crystal; space group; case; functional; remark; result
Pd2Au5Ag2; C2/m; -; r2SCAN; -; mean density of states in a window of roughly ±0.4 eV centred on EF 0.299 states/eV per atom
HfIr2Zn; Fm-3m; -; PBEsol; doubtful; mean density of states in a window of roughly ±0.4 eV centred on EF 0.166 states/eV per atom
Sc2Ge3S3Te3; R3m; P_S center (site 3 of 3), 11.1% P; r2SCAN+rVV10; -; "length of lattice vector a 3.876 Å; unit-cell edge length c 63.03 Å; average of the 3 shortest interatomic distances from the doping site 2.500 Å; change in average atomic volume -0.657 %"
Ru3Pd2Ni3Ge8; Pm; -; PBEsol; -; mean density of states in a window of roughly ±0.4 eV centred on EF 0.319 states/eV per atom
alpha-AgAlO2; -; Hg_Ag center, 1 in 7; PBEsol; -; energy of substitution 0.83 eV
SrMnP; P4/nmm; Cr substituting for Mn, 1 in 8; PBEsol; -; "mean density of states in a window of roughly ±0.4 eV centred on EF 0.692 states/eV per atom; spin polarization near the Fermi level -21.81 %; M_tot per cell 12.41 μB; largest local magnetic moment (spin contribution) 1.607 μB"
MgGa5; C2/m; (110)-oriented surface, 7.3 Å film; PBEsol; -; "avg. NN distance rNN 2.619 Å; film thickness t from the outermost nuclear positions 5.119 Å; separation of the closest pair of atoms 2.588 Å"
Sr2Pt4Zn3In; P-4m2; Tl_In center, 1 in 4; PBEsol; -; mean density of states in a window of roughly ±0.4 eV centred on EF 0.353 states/eV per atom
Au2Ag3; Immm; (010)-oriented surface, 6.1 Å film; PBEsol; -; mean density of states in a window of roughly ±0.2 eV centred on EF 0.302 states/eV per atom
TaCo3; P63/mmc; (0001)-oriented surface, 6.2 Å film; PBEsol; -; surface formation energy 2.92 J/m2
AgHg2InSe4; I-42m; neutral Se_i center, 32-atom cell, from the pure elements; PET-OMat-S (machine-learned potential); -; ΔEf 1.13 eV
YNb2Pd9; P4/mmm; neutral V_Pd center (site 2 of 4), 24-atom cell; r2SCAN; -; mean density of states in a window of roughly ±0.4 eV centred on EF 0.668 states/eV per atom
Cs2PtHgBr6; I4/mmm; (100)-oriented surface, 7.8 Å film; HSE12; -; ionisation energy 6.79 eV
CsKSiF6; F-43m; -; PBEsol; -; εs 9.6
SbTeSe; C2/m; (100)-oriented surface, 12.5 Å film; MS2; doubtful: it includes the strain energy of another functional's geometry; surface formation energy 0.21 J/m2
ScTa8; I4/mmm; -; r2SCAN+D3(BJ)+SOC; -; mean density of states in a window of roughly ±0.4 eV centred on EF 1.331 states/eV per atom